## Ti2Ni3Zn [#194], (11-22)-oriented surface
DFT (r2SCAN) results
surface energy: 2.11 J/m²

## V5Te8 [C2/m]
r2SCAN+rVV10 results
density: 6.63 g/cm³
energy above competing phases: 152 meV/atom
cohesive energy: 3.86 eV/atom
states at Fermi level: 0.42 per eV per atom

## Eu2ZnSn3 [#194]
DFT (r2SCAN) results
calculated band gap: 0.00 eV

## PtSc7W12O48 [#1]
DFT (r2SCAN) results
formation energy: -2.64 eV per atom